First-principles data

With GGA-PBEsol, we obtain for Ir2CuGe (Fm-3m) a density of 16.34 g/cm³, an energy above competing phases of 71 meV/atom and a states at Fermi level of 0.33 per eV per atom.
Calculations on Mg2Cu (112) (Fddd) with r²SCAN yield a work function of 3.8 eV.
With HSE, we obtain for KCuNpS3 (Cmcm) a calculated band gap of 2.0 eV.
Calculations on Cs13LiMgGe16 (P2_1/c) with HSE yield a calculated least direct gap of 1.86 eV and a calculated band gap with spin-orbit coupling of 1.79 eV.